DFT results

HfTaGe (001) (P4/nmm), 7.4-Å-thick slab by optB88-vdW => density of electronic states g(E) within roughly 0.2 eV on either side of the Fermi level 1.409 states/eV per atom
KTiS₂ (11-20) (R3m), 3.5-Å-thick slab by LDA (remark: doubtful: the cell's symmetry or starting geometry may have kept it from a lower structure) => density of electronic states g(E) within roughly 0.2 eV on either side of the Fermi level 1.267 states/eV per atom